hybrid DFT (HSE06) run on beta-gallium sesquioxide (space group C2/m), defect pair of a S atom occupying an O lattice site and an In atom occupying a Ga lattice site, charge +1, spin 1/2, on the O site with 3 Ga at a mean 1.91 Å and the Ga site with 6 O at a mean 2.00 Å, about C1 symmetry, nucleus: Ga with 4 O at 1.81 to 1.89 Å, 2.88 Å from the atom with the most spin (remark: this charge is never the stable one; the isotropic part lacks core polarization) finished: ⁶⁹Ga A-tensor eigenvalue of least magnitude = -39.7 MHz, ⁶⁹Ga principal hyperfine coupling constant (second largest in magnitude) = -40.2 MHz, principal value of A(⁶⁹Ga) with the greatest magnitude = -43.4 MHz
hybrid DFT (HSE06) run on monoclinic zirconium(IV) oxide, defect pair of a Ta atom occupying a Zr lattice site and a Ga atom occupying a Zr lattice site, charge -1, spin 1/2, about C1 symmetry, nucleus: Ga with 6 O at 1.92 to 2.23 Å, part of the defect, 3.71 Å from the atom with the most spin (remark: the isotropic part lacks core polarization) finished: ⁶⁹Ga A-tensor eigenvalue of least magnitude = 30.8 MHz, ⁶⁹Ga principal hyperfine coupling constant (second largest in magnitude) = 30.9 MHz, principal value of A(⁶⁹Ga) with the greatest magnitude = 32.8 MHz
hybrid DFT (HSE06) run on zinc-blende gallium monoarsenide (space group F-43m), Mn atom occupying a Ga lattice site, charge 0, spin 2, about C3v symmetry, nucleus: Ga with 4 As at 2.44 to 2.46 Å, 4.01 Å from the atom with the most spin, mean of 3 alike (remark: the isotropic part lacks core polarization) finished: ⁶⁹Ga A-tensor eigenvalue of least magnitude = 20.4 MHz, ⁶⁹Ga principal hyperfine coupling constant (second largest in magnitude) = 20.6 MHz, principal value of A(⁶⁹Ga) with the greatest magnitude = 22.4 MHz
hybrid DFT (HSE06) run on wurtzite GaN (space group P63mc), Mn on Ga's site next to interstitial Be, charge +2, spin 2, about Cs symmetry, nucleus: Ga with 4 N at 1.93 to 1.97 Å, 3.2 Å from the atom with the most spin, mean of 2 alike (remark: the isotropic part lacks core polarization) finished: ⁶⁹Ga A-tensor eigenvalue of least magnitude = 15.8 MHz, ⁶⁹Ga principal hyperfine coupling constant (second largest in magnitude) = 16.2 MHz, principal value of A(⁶⁹Ga) with the greatest magnitude = 19.6 MHz
hybrid DFT (HSE06) run on zinc-blende gallium monophosphide, defect pair of a Ga vacancy defect and a S atom occupying a P lattice site, charge -1, spin 1/2, about Cs symmetry, nucleus: Ga with 4 P at 2.34 to 2.38 Å, 2.34 Å from the atom with the most spin, mean of 2 alike (remark: the isotropic part lacks core polarization) finished: ⁶⁹Ga A-tensor eigenvalue of least magnitude = -35.8 MHz, ⁶⁹Ga principal hyperfine coupling constant (second largest in magnitude) = -38.3 MHz, principal value of A(⁶⁹Ga) with the greatest magnitude = -40.2 MHz